Ca2MgBiSb in Cmc21 by r²SCAN+rVV10 → energy above the ground-state hull 0.0 meV atom⁻¹, atomization energy per atom 3.30 eV per atom, mass density 4.81 g/cm3, DFT+SOC formation energy -0.972 eV per atom
CaTaNbO6 in P-31c by r2SCAN meta-GGA → energy above the ground-state hull 47 meV atom⁻¹, atomization energy per atom 6.89 eV per atom, mass density 5.70 g/cm3, DFT+SOC formation energy -3.161 eV per atom